DFT results

We ran vdW-DF2 on AlHMe2 adsorbed on bare Ru(0001) (coverage 0.99 per nm², reacted: split into AlCH4 (on Ru) and CH3 (on Ru), 1 Al-C bond opened) (remark: the same calculation in r2SCAN+rVV10 missed its lab check; counts from the monomer, though the vapour can be largely dimers; other products may be lower) and found that its reactive adsorption energy from the gas (negative if exothermic) is -1.96 eV.

When the band of the bend of OH bonded to Ga and In (the 2nd highest in wavenumber of 3 such; one mode per cell) on a-InGaZnO4 (6.9 OH/nm²) (1.2 nm² cell) is calculated with DFT (PBEsol) (remark: such values missed their lab check in r2SCAN+rVV10; one small patch, and a learned potential made the glass), the harmonic wavenumber is 923 cm-1.

When a Hf atom (in C3H9HfNO; bonded to N and O, and to 3 O of the surface) of the adsorbed product of the step (O)2Hf(NEtMe)2* + H2O → (O)2Hf(NEtMe)(OH)* + HNEtMe (earlier: Hf(NEtMe)4 binds at O-H and loses NEtMe as HNEtMe, then the grafted group loses NEtMe as HNEtMe to another O-H) on surface-hydroxylated m-HfO2(-111) (2.3 OH_t and 2.3 OH_br per nm²) (coverage 0.76 per nm²) is calculated with HSE06 ΔSCF on r²SCAN+rVV10 geometries (remark: its lab check passed, but had no case like this; its calibration, in a metal, may not carry over; the product may have lower forms; less sure for a transition metal in a compound), the core-level Hf 4f7/2 binding energy (from the vacuum level of the adsorbate-free surface, calibrated to one measured line) is 20.80 eV.

We ran rev-vdW-DF2 on the surface reaction Ta(NH2)Cl4(ads) → Ta(HCl)(NH)Cl3(ads) on N-terminated ε-TaN(10-11) (remark: this method puts whole depositions too far uphill; a bond is so stretched that an adsorbate may be little more than its pieces) and found that its reaction energy (each species adsorbed separately) is 1.36 eV.